| crystal | system | theory | remark | shortest bond length Ti-N [Å] | longest bond length Ti-N [Å] | bond length Ti-N (to the adsorbate) [Å] |
|---|---|---|---|---|---|---|
| clean TiN(100) surface | surface Ti atom (bonded to 5 N, and to N of the adsorbate; level with the adsorbate-free surface's top heavy atom; one of 3 alike) beside the adsorbed product of the step ZrCp(NMe2)3 → Zr(C5H5)(NMe2)2* + NMe2*, coverage 0.86 × 10¹⁴ cm⁻² | r2SCAN+rVV10 | the program warned about the relaxation's electronic state; the product may have lower forms | 2.09 | 2.16 | 2.27 |